formula; case; method; remark; EB(O 1s) (adsorbate-free surface E_vac = 0, calibrated to one experimental line) [eV]; O 1s CLS relative to the substrate component [eV]
bare monoclinic HfO2(-111); "surface O atom (bonded to 3 Hf, and to Ti of the adsorbate; 1.1 Å below the adsorbate-free surface's top heavy atom) beside the adsorbed product of the step Ti(OiPr)4 → Ti(OiPr)3* + OiPr*, coverage 0.76 per nm²"; PBEsol ΔSCF on r²SCAN+rVV10 geometries; "its lab check passed, but had no case like this; the product may have lower forms"; 535.64; -0.01